Calculated properties

potassium digermanate (P2₁/c) was studied in DFT-HSE06, where its calculated band gap equals 4.94 eV.
Within r2SCANh, Ge3 Hf1 Mg1 O9 (R3̄) is found to have a calculated band gap of 5.87 eV.